Calculated properties

## Rb-Au compound Rb₃Au₇ in Cmmm, no. 65
r²SCAN results
minimum principal-axis plasma energy ħω_p,min: 2.51 eV
α_sol (flat surface): 56 %
plasmonic figure of merit −ε′/ε″ at 633 nm: 0.00
reflectivity at 633 nm: 33 %
visible light transmission (VLT) at 10 nm film thickness: 42 %
difference in %R between polarizations (λ = 633 nm): 26 points

## vanadium manganese boride (VMn₂B₄) in Immm, no. 71
r2SCAN, from the Fermi surface results
mean plasma frequency: 3.96 eV

## Pt2GaAl3 in P-4m2
r2SCAN+rVV10 results
total magnetic moment per atom: 0.00 μB per atom

## Rb2RhCl4F in P4/mmm
r2SCAN+rVV10 results
enthalpy of formation: -1.79 eV atom⁻¹